Calculated properties

Ta solute in Re (P63/mmc, No. 194) was studied in optB86b-vdW on r2SCAN geometries (remark: the same calculation in r2SCAN missed its lab check on differences between solutes), where its equilibrium vacancy-mechanism diffusion activation energy Q, measured from its lowest-energy site equals 4.79 eV.

Within optB86b-vdW on r2SCAN geometries, dissolved Ru in Cu (Fm-3m) (remark: the same calculation in r2SCAN missed its lab check on differences between solutes) is found to have an equilibrium vacancy-mechanism diffusion activation energy Q, measured from its lowest-energy site of 2.32 eV.

Within optB86b-vdW on r2SCAN geometries, dissolved Ru in W (Im-3m) (remark: the same calculation in r2SCAN missed its lab check on differences between solutes) is found to have an equilibrium vacancy-mechanism diffusion activation energy Q, measured from its lowest-energy site of 4.43 eV.

Within optB86b-vdW on r2SCAN geometries, Na solute in Mo (Im-3m, No. 229) (remark: the same calculation in r2SCAN missed its lab check on differences between solutes) is found to have an equilibrium vacancy-mechanism diffusion activation energy Q, measured from its lowest-energy site of 3.86 eV.